r2SCAN+U predicts that Li₁₂MnO₇ (R3̄m) has a total magnetic moment per atom of 0.00 μB/atom.
r2SCAN gives CoK₂O₃ (Cmcm) a calculated density of 2.86 g/cc, a signed distance to the hull of all other phases (positive above) of 31 meV atom⁻¹ and a cohesion energy of 3.96 eV atom⁻¹.
r2SCAN+D4 predicts that MoS₈W (201) (Pc) (remark: may be polar) has a surface energy σ of 0.57 J/m2.
PBEsol gives BOTi₃ (Pnma) a total magnetic moment per atom of 0.00 μB/atom.
r2SCAN gives Zr3BN5 (P21/c) a volume per atom of 12.3 Å^3/atom.
HSE06 predicts that Cu₃FeIn₂Te₆ (P4̄m2) has a calculated VBM–CBM gap of 0.84 eV.
r2SCAN+rVV10 gives Ga₂GeSb (Cm) a volume per atom of 24.8 Å^3/atom.
r2SCAN+U gives IrNiO₆Sr (P3̄1c) a total magnetic moment per atom of 0.00 μB/atom.
r2SCAN gives CKN (C2/m) a volume per atom of 18.2 Å^3/atom.
r2SCAN gives As₂CrSnSr (I4mm) a formation energy from the elements of -0.54 eV atom⁻¹.
r2SCAN gives Sc2TiN3 (I4/mmm) a shear modulus G of 184 GPa and a Young's modulus E of 437 GPa.
PBEsol gives NiSiY (P6̄m2) a shear modulus G of 44 GPa and a Young's modulus E of 115 GPa.